At the hybrid DFT (HSE06) level, ordered Zr$_{1.5}$Ti$_{0.5}$N in Amm2, orthorhombic shows a near-Fermi-level density of states (DOS, window half-width ≈ 0.2 eV) of 0.376 states/eV per atom.
According to DFT (PBEsol), lanthanum tungsten nitride in Cmcm, orthorhombic has a total (electronic + ionic) dielectric constant of 21.7.